{"compound": "monoclinic HfO2(001) hydroxylated to 7.6 bridged OH groups/nm²", "system": "surface O atom (bonded to 2 Hf, and to Si of the adsorbate; 0.1 Å below the adsorbate-free surface's top heavy atom) beside intact adsorbed SiCl4, θ = 0.95 nm⁻²", "method": "r²SCAN+rVV10", "smallest bond length d(O–Hf) [Å]": 2.18, "longest O–Hf bond length [Å]": 2.19, "substrate–adsorbate bond distance d(O–Si) [Å]": 1.64}